DFT results

harmonic transition-state theory on rev-vdW-DF2 run on *MoOCl4 → *MoOCl3 + *Cl on Mo(110) predosed with oxygen to 10.7 atoms nm⁻², periodic surface cell of 1.12 square nanometres (remark: this method missed its lab check on clean surfaces' barriers; the layer has a lower arrangement that the search missed; the barrier may be far too high, as the path may not begin at the reactant's lowest pose; the layer rearranges into a higher form than its reference, and a lower one may exist; a lower path, on which other bonds change too, may exist; may be too fast, as any rise to the separated fragments isn't counted) finished: log10 of the reactive sticking probability at 300 °C, assuming no blocking by the layer = 0.0
harmonic transition-state theory on optB88-vdW//rev-vdW-DF2 run on reaction Ru(tmm)(CO)3* → Ru(CO)3* + tmm* on Ru(0001) precovered with 7.5 H per nm², 1.59 nm² cell, tmm: trimethylenemethane (remark: the same calculation in rev-vdW-DF2 missed its lab check on clean surfaces' barriers; DFT didn't follow the whole path; may be too fast, as any rise to the separated fragments isn't counted) finished: log10 of the reactive sticking probability at 300 °C, assuming no blocking by the layer = 0.0